First-principles data

Formula & Symmetry & System & Theory & Electronic DOS in a window of about ±0.2 eV centered on the Fermi energy [states/eV per atom] \\
\hline
VTi8 & I4/mmm, tetragonal & - & r²SCAN & 1.942 \\
AuTa2 & C2/m, monoclinic & keeping the V2Au lattice & GGA-PBEsol & 0.742 \\
BiAg3Se4 & I-42m, tetragonal & - & r²SCAN & 0.513 \\
GaZnCuO3 & P3m1, trigonal & - & rev-vdW-DF2 & 0.851 \\
Cu2YBaSi2 & P-3m1, trigonal & - & HSE & 0.387 \\
Ga2B2N3As & P3m1, trigonal & at p = 6 GPa & HSE & 0.183 \\
BiPbCdSb & I212121, orthorhombic & - & OFR2 & 0.148 \\
Ag3RhSr4 & R-3m, rhombohedral & - & DFT-LDA & 0.534 \\